With DFT-r2SCAN, we obtain for In4BAs3Sb2 (space group Cm) a formation energy of -0.14 eV per atom.
Calculations on Y<sub>2</sub>CF<sub>2</sub> (space group P-3m1) with DFT-r2SCAN yield a formation energy of -2.74 eV per atom.
With MS1, we obtain for Sn<sub>3</sub>C<sub>2</sub>Ge (space group Imm2) (remark: doubtful: it includes the strain energy of another functional's geometry) a formation energy of 0.73 eV per atom.
With DFT-r2SCAN, we obtain for CaTi<sub>2</sub>Ir<sub>2</sub> (space group I4/mmm) a formation energy of -0.80 eV per atom.
With DFT-HSE06, we obtain for ScZrSnN (space group P-3m1) a formation energy of -1.29 eV per atom.
With DFT-PBEsol, we obtain for Cs<sub>2</sub>TiBr<sub>4</sub>Cl<sub>2</sub> (space group I4/mmm) a formation energy of -1.77 eV per atom.
Experimentally, TiAl3 (I4/mmm) has a formation enthalpy of -149.6 kJ/mol (from fcc Al and alpha-Ti). With DFT-PBEsol, we obtain for cubic TiAl<sub>3</sub> a formation energy of -0.38 eV per atom.
Calculations on HfSn<sub>2</sub>Se<sub>4</sub>Te<sub>2</sub> (space group C2/m) with DFT (LDA) (remark: doubtful: it includes the strain energy of another functional's geometry) yield a formation energy of -0.50 eV per atom.
With optB88-vdW, we obtain for Tl2LiIrCl6 (space group I4/m) (remark: doubtful: it includes the strain energy of another functional's geometry) a formation energy of -1.19 eV per atom.
With vdW-DF3-opt2, we obtain for WRh<sub>3</sub> (space group Pm-3m) a formation energy of -0.24 eV per atom.
Calculations on HfWSi (space group Pnma) with r²SCAN+SOC yield a formation energy of -0.65 eV per atom.
With DFT-PBEsol, we obtain for HfNbFe (space group Imma) a formation energy of -0.17 eV per atom.